* NaAuUSe3 in Cmcm, orthorhombic: r²SCAN+rVV10 shifted to the HSE06 gap refractive index na at 589 nm 3.22, index of refraction along b at a wavelength of 589 nm 2.74, nc(589 nm) 3.13
* CaCd4 in Immm, orthorhombic: r²SCAN wavelength of the dip in reflectivity 430 nm, reflectivity at the dip 60 %
* C2H5KN3O3PS2 in P-1, triclinic: r²SCAN+rVV10 compression modulus 16 GPa
* C20H13Br2P in P-1, triclinic: r²SCAN+rVV10 formation energy per atom 0.06 eV/atom
* C22H24N4NiO8 in P-1: r²SCAN+rVV10 electron occupation of the 2p subshell per carbon atom 2.7, normalized first moment of the occupied C 2p projected density of states about the VBM -5.25 eV, electron occupation of the 2p subshell per oxygen atom 4.9, normalized first moment of the occupied O 2p projected density of states about the VBM -4.44 eV
* Ti4Mo2Ga3C3 in C2/c, monoclinic: r²SCAN orbital-resolved DOS at EF for Ti 3d (eV⁻¹ per Ti atom) 0.51, orbital-resolved DOS at EF for Mo 4d (eV⁻¹ per Mo atom) 0.58, orbital-resolved DOS at EF for Ga 4s (eV⁻¹ per Ga atom) 0.009, orbital-resolved DOS at EF for Ga 4p (eV⁻¹ per Ga atom) 0.12, orbital-resolved DOS at EF for C 2p (eV⁻¹ per C atom) 0.056
* Ba3PuO6 in P21/c, monoclinic: r²SCAN+U mean atomic volume 18.3 Å³ per atom
* Rb2SeOF4 in Cmcm, orthorhombic: HSE calculated band gap 6.81 eV